DD-RSH-CAM gives interstitial Ti in Dy2O3 [Ia-3] (remark: a lower state may be missing; less sure for a partly filled d or f shell; the host's gap may be too wide; this method missed its lab check) a transition level above valence band (+1/0) of 5.80 eV, a transition level below conduction band (+1/0) of 0.92 eV, a transition level above valence band (0/-2) of 6.40 eV and a transition level below conduction band (0/-2) of 0.33 eV.
HSE06 hybrid DFT gives an Ar_i center in ScAl7N8 [Cm, #8] (ordered alloy) (remark: the carriers may be the host's own; a lower state may be missing; the guest may have taken a host atom's site; the host's gap may be too narrow; not converged with the cell's size; this method missed its lab check) a transition level above valence band (+2/0) of 1.81 eV and a transition level below conduction band (+2/0) of 3.53 eV.
HSE06 hybrid DFT gives a Ga_Si center in zircon (ZrSiO4) (remark: the host's gap may be too narrow; not checked against measurements) a transition level above valence band (0/-1) of 0.71 eV and a transition level below conduction band (0/-1) of 5.75 eV.
DD-RSH-CAM gives a Se_F center in alpha-calcium fluoride (remark: the host's gap may be too wide; this method missed its lab check) a transition level above valence band (+3/+1) of 5.69 eV, a transition level below conduction band (+3/+1) of 7.65 eV, a transition level above valence band (+1/0) of 6.84 eV, a transition level below conduction band (+1/0) of 6.50 eV, a transition level above valence band (0/-1) of 7.86 eV and a transition level below conduction band (0/-1) of 5.48 eV.
HSE06 hybrid DFT gives a Co_Ge center in rutile germania [P4_2/mnm, #136] (spin-polarized, total moment 2 μB at charge state -1 and 3 μB at charge state -2, not the lowest-energy structure but a metastable one at charge state -1) (remark: a lower electronic state was found) a transition level above valence band (-1/-2) of 2.74 eV and a transition level below conduction band (-1/-2) of 1.03 eV.
r2SCAN meta-GGA gives a Ta_i center in beta-silicon nitride (net spin moment: 3 μB for charge +2, 2 μB for charge +1) (remark: this method missed its lab check) a transition level above valence band (+2/+1) of 2.48 eV and a transition level below conduction band (+2/+1) of 2.51 eV.
r2SCAN meta-GGA gives Al_Si-B_Si in low quartz (silica) (most stable geometry for each charge state) (remark: the pair may not be bound; not checked against measurements) a transition level above valence band (-1/-2) of 2.81 eV, a pressure coefficient of the transition level's height above the valence band (-1/-2) of -14 meV/GPa and a pressure coefficient of the transition level's depth below the conduction band (-1/-2) of 107 meV/GPa.
r2SCAN with HSE06 band edges gives a Se_N center in silicon carbodiimide nitride (Si2CN4) [Aea2, #41] (8b site, CN = 1 (C), d_avg = 1.21 Å) (remark: the host's gap may be too narrow; this method missed its lab check) a transition level above valence band (+1/0) of 2.51 eV, a transition level below conduction band (+1/0) of 3.27 eV, a transition level above valence band (0/-1) of 3.63 eV and a transition level below conduction band (0/-1) of 2.15 eV.
r2SCAN meta-GGA gives As_Si-Sc_Si in 4H-silicon carbide [P6_3mc, #186] (most stable geometry for each charge state) (remark: not checked against measurements) a transition level above valence band (+1/0) of 0.00 eV, a pressure coefficient of the transition level's height above the valence band (+1/0) of 3 meV/GPa and a pressure coefficient of the transition level's depth below the conduction band (+1/0) of -1 meV/GPa.
HSE06 hybrid DFT gives Ag_Zn-Na_Zn in zinc oxide (ZnO) (most stable geometry for each charge state) (remark: the pair may not be bound; not checked against measurements) a transition level above valence band (-1/-2) of 1.87 eV, a pressure coefficient of the transition level's height above the valence band (-1/-2) of 9 meV/GPa and a pressure coefficient of the transition level's depth below the conduction band (-1/-2) of 7 meV/GPa.
G0W0@r2SCAN + r2SCAN+rVV10 relaxation energies predicts that a Be_Mo center in 2H-molybdenum ditelluride (remark: not converged with the cell's size; not checked against measurements) has a transition level above valence band (+1/0) of 0.10 eV.
DD-r2SCAN predicts that As_Ge-C_Ge in germanium (Ge) (net spin moment: 1 μB for charge 0, 0 μB for charge -1) (remark: the pair isn't bound at some charges) has a transition level above valence band (0/-1) of 0.57 eV and a transition level below conduction band (0/-1) of 0.14 eV.
DD-r2SCAN gives Ba_Hf-F_O in monoclinic hafnia (most stable geometry for each charge state) (remark: its two charges lie on unlike sites or axes; not checked against measurements) a transition level above valence band (-1/-3) of 6.15 eV, a pressure coefficient of the transition level's height above the valence band (-1/-3) of 15 meV/GPa and a pressure coefficient of the transition level's depth below the conduction band (-1/-3) of -7 meV/GPa.
HSE06 hybrid DFT gives a Hf_Ta center in ferroelectric lithium tantalate (remark: spin-orbit coupling matters here, and is left out; less sure for a partly filled d or f shell; the carriers may be the host's own; a charge may not be stable; the host's gap is unsure) a transition level above valence band (+3/+1) of 1.07 eV and a transition level below conduction band (+3/+1) of 4.36 eV.
DD-r2SCAN predicts that a Cu_Zn center in zinc-blende ZnS [F-43m, #216] (net spin moment: 1 μB for charge 0, 0 μB for charge -1) has a transition level above valence band (0/-1) of 1.34 eV and a transition level below conduction band (0/-1) of 2.60 eV. Experiment gives ZnS (zinc blende, F-43m) a defect level above the valence band of 1.2 eV (for Cu, acceptor).
r2SCAN meta-GGA gives O on N's site in Si2N2O [Cmc21] (net spin 0 μB at charge -1 and 1 μB at charge -2, in a metastable form at charge -1) (remark: one charge is never the lowest (negative U); this method missed its lab check) a transition level above valence band (-1/-2) of 5.21 eV and a transition level below conduction band (-1/-2) of 0.42 eV.